Simulation summary

first activated complex formed when an aqueous OH⁻ ion breaks the germanium–silicon bond of the SiGe model compound Ge(SiH3)(OH)2-SiH3, 4 further explicit waters, etchant at 1 mol/L, associative path; at this point: Ge-O forms and H transfer
functional: ωB97M-V/SMD//B3LYP-D4
Wiberg index of the scissile Ge–Si bond to the leaving group: 0.94
net atomic charge of the germanium centre from intrinsic atomic orbitals: 0.86 e
IAO partial charge of the leaving silicon atom: 0.40 e
WBI(Ge–O, forming): 0.10

TS3 for Ge–Si bond cleavage in Ge(OH)F2-SiH3 (SiGe cluster model) by aqueous HF2⁻, 3 further explicit waters, etchant at 1 mol/L, associative path; at this point: Ge-Si breaks and H transfer
functional: ωB97M-V/SMD//B3LYP-D4
Wiberg index of the scissile Ge–Si bond to the leaving group: 0.18
net atomic charge of the germanium centre from intrinsic atomic orbitals: 1.82 e
IAO partial charge of the leaving silicon atom: -0.01 e

first transition state in the aqueous oxidation of the Ge-Si bond of Ge(OH)-Si at a corner of a ten-atom cage cut from silicon and capped with H, as on a (111) face, with Si elsewhere (a cluster model of SiGe) by H2O2, 3 further explicit waters, etchant at 1 mol/L, multistep oxidation; at this point: Si-O forms and 3 H transfers
functional: ωB97M-V/SMD//B3LYP-D4
Wiberg index of the scissile Ge–Si bond to the leaving group: 0.90
net atomic charge of the germanium centre from intrinsic atomic orbitals: 0.25 e
IAO partial charge of the leaving silicon atom: 0.57 e

second transition state in the aqueous oxidation of the Ge-Si bond of GeH2-Si on an edge of a ten-atom cage cut from silicon and capped with H, as on a (100) face, with Si elsewhere (a cluster model of SiGe) by peracetic acid, 3 further explicit waters, etchant at 1 mol/L, multistep oxidation; at this point: Ge-O forms, Ge-Si breaks, O-O breaks and H transfer
functional: ωB97M-V/SMD//B3LYP-D4
Wiberg index of the scissile Ge–Si bond to the leaving group: 0.74
net atomic charge of the germanium centre from intrinsic atomic orbitals: 0.05 e
IAO partial charge of the leaving silicon atom: 0.47 e
WBI(Ge–O, forming): 0.14